| Formula | System | Functional | Remark | Energy relative to the bulk β (C2/m) phase and free H2O at 0 K [meV per cation] | Energy of the crystal that it was cut from relative to the bulk β (C2/m) phase [meV per cation] |
|---|---|---|---|---|---|
| isolated slab of 6 cation layers cleaved from bulk α-Ga₂O₃ (corundum, R-3c) along the (0001) plane | reference cell for hkl: 5.0 × 5.0 × 13.4 Å, adsorbate loading per face: 2 H₂O per 22 Å² | one-shot HSE06 on r2SCAN+rVV10 orbitals and geometries | not checked against measurements | -13.3 | 72.4 |